Ag3Cu2NiPb2 in Amm2, No. 38 was studied in r2SCAN meta-GGA (remark: doubtful: it includes the strain energy of another functional's geometry), where its formation energy per atom equals 0.21 eV/atom.
Within DFT-LDA, TaWS4 in P-6m2, No. 187 (remark: doubtful: it includes the strain energy of another functional's geometry) is found to have a formation energy per atom of -1.12 eV/atom.
Pt2VSi in P21/m, No. 11 was studied in GGA-PBE, where its formation energy per atom equals -0.44 eV/atom.
Within DFT-LDA, Au2In in P63/mmc, No. 194 (remark: doubtful: it includes the strain energy of another functional's geometry) is found to have a formation energy per atom of -0.10 eV/atom.
Within r2SCAN meta-GGA, PbLaFeTiO6 in F-43m, No. 216 is found to have a formation energy per atom of -2.65 eV/atom.
Within SevenNet-l3i5 (machine-learned potential), Cu6AlSi in Pmm2, No. 25 is found to have a formation energy per atom of -0.14 eV/atom.
GeSb7 in R3m was studied in GGA-PBE, where its formation energy per atom equals 0.05 eV/atom.
Within PET-OMat-S (machine-learned potential), CsCl-type MnHg is found to have a formation energy per atom of 0.31 eV/atom. In the lab, it shows a formation enthalpy of -1 kcal/mol, or -0.0217 eV/atom.